Simulation summary

Crystal  Symmetry  Functional  Result  measured
Ag2CdSnSe3S  Pc  r2SCAN+rVV10  ρ 5.59 g/cm3; formation energy ΔE_cp relative to the most competing phases 13 meV atom⁻¹; cohesive energy E_c 3.19 eV/atom  -
Ca2HgSe3  Cc  r2SCAN+rVV10  ρ 4.36 g/cm3; formation energy ΔE_cp relative to the most competing phases 271 meV atom⁻¹; cohesive energy E_c 3.58 eV/atom  -
UBa4N4  C2, #5  r2SCAN meta-GGA  ρ 6.15 g/cm3; formation energy ΔE_cp relative to the most competing phases 93 meV atom⁻¹; cohesive energy E_c 4.59 eV/atom  -
ZrTiTe4  P2/m  vdW-DF3-opt2  ρ 6.44 g/cm3; formation energy ΔE_cp relative to the most competing phases 12 meV atom⁻¹; DOS at E_F 0.43 per eV per atom  -
SnZnN2  P3m1, #156  r2SCAN meta-GGA  ρ 7.23 g/cm3; formation energy ΔE_cp relative to the most competing phases 132 meV atom⁻¹; cohesive energy E_c 3.53 eV/atom  -
MgZrB2O6  R-3, #148  r2SCAN meta-GGA  ρ 3.91 g/cm3; formation energy ΔE_cp relative to the most competing phases 16 meV atom⁻¹; cohesive energy E_c 6.72 eV/atom  -
Mo3ZrN4  Pm-3m, #221  r2SCAN meta-GGA  ρ 8.38 g/cm3; formation energy ΔE_cp relative to the most competing phases 319 meV atom⁻¹; DOS at E_F 0.49 per eV per atom  -
Cd2Si2AsP3  C2, #5  r2SCAN+rVV10  ρ 4.30 g/cm3; formation energy ΔE_cp relative to the most competing phases 3 meV atom⁻¹; cohesive energy E_c 3.50 eV/atom  -
FeMg3Ge2O8  Pmc2_1, #26  r2SCAN+U  ρ 4.31 g/cm3; formation energy ΔE_cp relative to the most competing phases 23 meV atom⁻¹  -
BaC2  C2/c  r2SCAN meta-GGA  ρ 3.77 g/cm3  BaC2 (I4/mmm): density 3.9 g/cm³ (X-ray density)
GaIn2  C2/m, #12  r2SCAN+rVV10  ρ 7.16 g/cm3; formation energy ΔE_cp relative to the most competing phases 72 meV atom⁻¹; cohesive energy E_c 2.70 eV/atom; DOS at E_F 0.40 per eV per atom  -
CaLaSn2  Amm2  r2SCAN meta-GGA  ρ 5.53 g/cm3; formation energy ΔE_cp relative to the most competing phases 32 meV atom⁻¹; cohesive energy E_c 3.96 eV/atom; DOS at E_F 0.65 per eV per atom  -
NaGeIO6  P312, #149  r2SCAN meta-GGA  ρ 4.72 g/cm3; formation energy ΔE_cp relative to the most competing phases 11 meV atom⁻¹; cohesive energy E_c 3.71 eV/atom  -
NdCoSi  P4/nmm  r2SCAN meta-GGA  ρ 6.72 g/cm3; formation energy ΔE_cp relative to the most competing phases -59 meV atom⁻¹; DOS at E_F 0.32 per eV per atom  -
Mg3TeSe2  C2/c, #15  r2SCAN meta-GGA  ρ 4.42 g/cm3; formation energy ΔE_cp relative to the most competing phases 60 meV atom⁻¹; cohesive energy E_c 3.35 eV/atom  -
Cr4GeSe8  F-43m, #216  r2SCAN meta-GGA  ρ 5.25 g/cm3; formation energy ΔE_cp relative to the most competing phases 14 meV atom⁻¹; cohesive energy E_c 3.63 eV/atom; DOS at E_F 0.06 per eV per atom  -
Pu2C3-type La2C3  -  r2SCAN meta-GGA  ρ 6.05 g/cm3; formation energy ΔE_cp relative to the most competing phases 15 meV atom⁻¹; cohesive energy E_c 6.44 eV/atom; DOS at E_F 0.46 per eV per atom  density 6.078 g/cm³ (X-ray)
YMgAg  P-62m  r2SCAN meta-GGA  ρ 5.21 g/cm3; formation energy ΔE_cp relative to the most competing phases -23 meV atom⁻¹; cohesive energy E_c 3.19 eV/atom; DOS at E_F 0.81 per eV per atom  -
Sn2CdBeP4  I-4, #82  r2SCAN+rVV10  ρ 4.49 g/cm3; formation energy ΔE_cp relative to the most competing phases 23 meV atom⁻¹; cohesive energy E_c 3.49 eV/atom  -
YIr2Ga2  P4/nmm  r2SCAN meta-GGA  ρ 11.34 g/cm3; formation energy ΔE_cp relative to the most competing phases 5 meV atom⁻¹; cohesive energy E_c 5.62 eV/atom; DOS at E_F 0.40 per eV per atom  -
RuSr3NaO6  R-3c, #167  r2SCAN meta-GGA  ρ 5.20 g/cm3; formation energy ΔE_cp relative to the most competing phases -86 meV atom⁻¹; cohesive energy E_c 5.14 eV/atom  -
Ag2Al2TeS3  C2  r2SCAN meta-GGA  ρ 4.40 g/cm3; formation energy ΔE_cp relative to the most competing phases 50 meV atom⁻¹; cohesive energy E_c 3.77 eV/atom  -
Ca3AlN3  P21/c  r2SCAN meta-GGA  ρ 3.09 g/cm3; formation energy ΔE_cp relative to the most competing phases -8 meV atom⁻¹; cohesive energy E_c 4.67 eV/atom  density 2.993 g/cm³ (monoclinic, single crystal, calculated from X-ray cell)
ZrFeSbO6  P312, #149  r2SCAN meta-GGA  ρ 5.82 g/cm3; formation energy ΔE_cp relative to the most competing phases 54 meV atom⁻¹; cohesive energy E_c 5.59 eV/atom  -